First-principles data

compound & system & method & remark & bond-stretching force constant k between Al and its nearest Si neighbor [eV/Å²] & radial force constant kr between Al and each of the 2nd to 3rd closest neighbouring Si atoms [eV/Å²] & Al–Si stretching force constant for the 4th nearest Si atom [eV/Å²] \\
\hline
4H-SiC & Al-for-C substitution, hexagonal C position in the 4H lattice, charge q = +1, 2 unpaired e⁻ & DFT (PBEsol) & its small supercell probably lowers the symmetry; from a small supercell, whose images affect the defect strongly; sensitive to a small gap between the defect's levels & 14.8 & 11.1 & 11.9 \\